Simulation summary

| Formula | Symmetry | System | Theory | Mean atomic volume [A^3/atom] |
|---|---|---|---|---|
| Be₂Cd₂Se₃S | #8 | - | PET-MAD-S 1.6+D3(BJ) (machine-learned potential) | 21.0 |
| MgHg₄STe₄ | #119 | -1.5% biaxial strain in the (001) plane | r2SCAN+D4 | 32.4 |